r2SCAN+D3(BJ)-ATM gives monoclinic YSeO3F [P21/m, No. 11] (-1.5% [100] uniaxial strain) an E(ε) − E(0) of 1.895 meV/atom and a σ (uniaxial, tension positive) of -2.447 GPa.
PBEsol0 predicts that triclinic Cd4Hg2S4TeSe [P1, No. 1] (+4.5% biaxial strain in (001), no Poisson relaxation) has a calculated band-gap energy of 1.5 eV.
HSE06+D3(BJ) predicts that monoclinic V4Se4Br3Cl [Cm, No. 8] has a CBM effective mass of 1.11 m_0.
DD-RSH-CAM gives trigonal Ce2N2Te [P-3m1, No. 164] a calculated band-gap energy of 1.0 eV.